Computed values

| crystal | symmetry | system | functional | result |
|---|---|---|---|---|
| ordered Mg0.25Cd0.25Hg0.5Te | Pmm2, no. 25 | - | PET-MAD-S 1.6 (machine-learned potential) | heat of formation -0.5 eV per atom |
| siegenite (CoNi2S4) | - | -1% biaxial strain in the (100) plane | PBE | electronic DOS in a window of about ±0.4 eV centered on the Fermi energy 0.546 states/eV per atom; ΔE vs. the undeformed cell 1.877 meV per atom; avg. in-plane stress (+ = tension) -1.967 GPa |
| HfZr3Ti2N6 | Amm2, no. 38 | +3% biaxial strain in the (001) plane | r²SCAN | cell volume per atom 12 Å^3/atom |
| HgCd3S2Se2 | P3m1 | +1% biaxial strain in the (0001) plane | Stillinger-Weber (force field) | ΔE vs. the undeformed cell 1.954 meV per atom; avg. in-plane stress (+ = tension) 1.172 GPa |